Computed values

crystal & symmetry & functional & result \\
\hline
PtSb$_2$S$_4$ & P2$_1$/m, #11 & r²SCAN+rVV10 & volume per atom 23 A^3/atom \\
MoSe$_3$ & P2$_1$2$_1$2$_1$, #19 & r²SCAN+rVV10 & volumetric mass density 5.81 g/cm³; formation energy ΔE$_{cp}$ relative to the most competing phases 22 meV per atom; cohesive energy 4.07 eV atom⁻¹ \\